DFT results

Q: What does r²SCAN+rVV10 give for C4H2O4N2 in P21/c?
A: The zz component of the H electric-field-gradient tensor in its principal axis system is 2.85 ×10²¹ V/m², the η of the EFG at H is 0.16, the H quadrupolar coupling magnitude is 0.197 MHz, the H NQR frequency ν_NQR (highest line) is 0.155 MHz, the zz component of the N electric-field-gradient tensor in its principal axis system is -5.17 ×10²¹ V/m² and the η of the EFG at N is 0.46.

Task: estimate the r2SCAN result for In1 Pd7 Se2 in I4/mmm.
Answer: palladium 4d density of states at the Fermi energy per eV per palladium atom 0.51, indium 5s density of states at the Fermi energy per eV per indium atom 0.082, indium 5p density of states at the Fermi energy per eV per indium atom 0.096 and selenium 4p density of states at the Fermi energy per eV per selenium atom 0.75

Q: What does r2SCAN give for La1 Pd2 Sr1 in Amm2?
A: The ⟨q_Bader⟩(Sr) is 1.29 e, the ⟨q_Bader⟩(La) is 1.40 e and the ⟨q_Bader⟩(Pd) is -1.35 e.

Task: estimate the r2SCAN result for Au1 Ca1 Sn1 Zn2 in I4mm.
Answer: E_form -0.45 eV per atom

Q: What does r2SCAN give for Au2 In1 Pt1 Sr1 in Imm2?
A: The reflectance at 450 nm is 52 %, the reflectance at 550 nm is 54 %, the reflectance at 633 nm is 59 % and the reflectance at 650 nm is 60 %.

Q: What does r2SCAN give for Al2 Ge2 O7 in C2/m?
A: The zz component of the Al electric-field-gradient tensor in its principal axis system is -1.27 ×10²¹ V/m², the η of the EFG at Al is 0.91, the Al quadrupolar coupling magnitude is 4.50 MHz, the Al NQR frequency ν_NQR (highest line) is 1.21 MHz, the zz component of the Ge electric-field-gradient tensor in its principal axis system is 4.95 ×10²¹ V/m² and the η of the EFG at Ge is 0.39.

Q: What does r²SCAN+U+rVV10 give for Cl6 Co1 In1 Rb1 in C2?
A: The electron effective mass for density of states calculations is 4.9 m_0, the electron effective density of states (Nc) at 300 K is 2.7e+20 cm^-3, the separation between the lowest conduction band and the next one of the same spin is 0.70 eV, the energy separation to the opposite-spin conduction band minimum is 0.69 eV, the hole effective mass mh* is 8.2 m_0 and the hole DOS effective mass is 6.9 m_0.

Q: What does r²SCAN+rVV10 give for Ag3 K2 P2 Rb1 in R-3m?
A: The E_form is -0.40 eV per atom.